Computed values

We ran HSE06 on the fluorine–fluorine complex (F_i–F_i) in monoclinic InGaZnO4 (P2/m) (Ga and Zn ordered in rows, charge -1, spin 1/2, about Cs symmetry, nucleus: In with 6 O at 2.15 to 2.24 Å, 4.58 Å from the atom with the most spin, mean of 2 alike) (remark: this charge is never the stable one) and found that its quadrupole coupling eQVzz/h of ¹¹⁵In is 167 MHz, its field-gradient asymmetry η is 0.64, its net spin on the atom (in its Voronoi cell) is 0.001 electrons, its net p spin on the atom (in its PAW sphere) is 0.001 electrons and its net d spin on the atom (in its PAW sphere) is 0.001 electrons.
We ran G0W0 from r2SCAN + r2SCAN relaxation energies on a phosphorus-on-oxygen substitution (P_O) in low quartz (SiO2) (remark: an unsure finite-size correction; a charge may not be stable; the host's gap may be too narrow; not converged with the cell's size; not checked against measurements) and found that its transition level above valence band (+2/+1) is 2.81 eV.
We ran r2SCAN+rVV10 on the pristine monoclinic HfO2(-111) slab after adding 0.8 HBr per nm² as adsorbate (1.31 nm² slab cell) and found that its mean Bader charge (added Br bonded to 1 Hf) is -0.70 e and its mean Br-Hf bond length (added Br bonded to 1 Hf) is 2.713 Å.